## Fe2PdPtTe8 in C2/m
PBEsol results
mean distance from Pd to its 6 nearest neighbours: 2.688 Å
mean distance from Pt to its 6 nearest neighbours: 2.682 Å

## PdF5 in C2/c
rev-vdW-DF2 results
mean distance from Pd to its 6 nearest neighbours: 1.913 Å